Calculated properties

Nb₆Si₃S₃Te₂Se (space group P31m) / HSE06+D3(BJ) (remark: doubtful: it includes the strain energy of another functional's geometry) / excess enthalpy over a mechanical mixture of P3m1 Nb₂SiSTe and P3m1 Nb₂SiSSe 1.453 meV/atom